Simulation summary

SrSnC (P4/nmm)
functional: r2SCAN+rVV10
energy of formation: 0.23 eV/atom

MgYPt2 (No. 225)
functional: vdW-DF-C09
remark: doubtful: it includes the strain energy of another functional's geometry
energy of formation: -1.03 eV/atom

HgZn3S2Te2 (No. 160)
functional: vdW-DF3-opt1
energy of formation: -0.44 eV/atom

AuHg2BSe4 (No. 82)
functional: GGA-PBEsol
energy of formation: -0.07 eV/atom

Rb2AgTlI4 (P2/m)
functional: HSE
energy of formation: -1.11 eV/atom

MoO3 (No. 57)
functional: GGA-PBEsol
remark: doubtful: two programs disagree under PBEsol
energy of formation: -1.98 eV/atom
experimental value: MoO3 (orthorhombic, Pnma): formation enthalpy -745 kJ/mol, or -1.93 eV/atom (298 K)

Rb4HgSb2 (No. 166)
functional: r2SCAN+rVV10
remark: doubtful: it includes the strain energy of another functional's geometry
energy of formation: -0.54 eV/atom

SrCaNiGa (No. 160)
functional: optB86b-vdW
remark: doubtful: it includes the strain energy of another functional's geometry
energy of formation: -0.32 eV/atom

Mo4AlPt3 (No. 38)
functional: HSE
energy of formation: -0.33 eV/atom

SrPt2Zn3 (No. 191)
functional: TM
energy of formation: -0.53 eV/atom

TaZr2 (No. 139)
functional: r²SCAN
energy of formation: 0.16 eV/atom

La2PtRhP2 (No. 187)
functional: rMS-RPBEl
energy of formation: -1.33 eV/atom

TlHSe (No. 2)
functional: RPA@r2SCAN
energy of formation: -0.10 eV/atom

Lu2InGe (No. 38)
functional: HSE
remark: doubtful: it includes the strain energy of another functional's geometry
energy of formation: -0.67 eV/atom

BeAlSiP3 (No. 9)
functional: optPBE-vdW
energy of formation: -0.50 eV/atom

MnNiCu2 (I4/mmm)
functional: RPA@PBEsol
remark: doubtful: it includes the strain energy of another functional's geometry
energy of formation: -0.06 eV/atom

K4GaBr5 (No. 79)
functional: PET-MAD-S 1.6 (machine-learned potential)
energy of formation: -1.78 eV/atom

HfZrPt2Se4Te4 (No. 8)
functional: HSE06+D3(BJ)
energy of formation: -0.85 eV/atom

HfAuNiCu (No. 47)
functional: r2SCAN+rVV10
energy of formation: -0.16 eV/atom

Au2AgGa (No. 123)
functional: GGA-PBEsol
energy of formation: -0.10 eV/atom

LiIn2AsS2 (No. 119)
functional: GGA-PBEsol
energy of formation: -0.67 eV/atom

Y3Se2SF3 (No. 155)
functional: LDA
energy of formation: -3.13 eV/atom

LiSr2CuBi2 (P-6m2)
functional: GGA-PBEsol
energy of formation: -0.68 eV/atom

Mg2CdHgZnTe5 (No. 8)
functional: optB88-vdW
remark: doubtful: it includes the strain energy of another functional's geometry
energy of formation: -0.55 eV/atom

VTaO4 (No. 109)
functional: optB86b-vdW
remark: doubtful: it includes the strain energy of another functional's geometry
energy of formation: -2.82 eV/atom

MgYIr4 (No. 216)
functional: HSE
energy of formation: -0.58 eV/atom

NbTi2C2 (R-3m)
functional: GGA-PBEsol
energy of formation: -0.75 eV/atom

BeZnPb2P2As2 (No. 1)
functional: PET-OMat-S (machine-learned potential)
energy of formation: -0.02 eV/atom

Hf4C2SiSn (No. 187)
functional: WC
remark: doubtful: it includes the strain energy of another functional's geometry
energy of formation: -0.85 eV/atom

Mg2GaAsN4 (Pmn21)
functional: LDA
energy of formation: -0.87 eV/atom

ScZr2Al (I-4m2)
functional: vdW-DF
remark: doubtful: it includes the strain energy of another functional's geometry
energy of formation: -0.26 eV/atom

AgCuMn2O4 (No. 187)
functional: optB88-vdW
remark: not the ground state; doubtful: it includes the strain energy of another functional's geometry
energy of formation: -1.37 eV/atom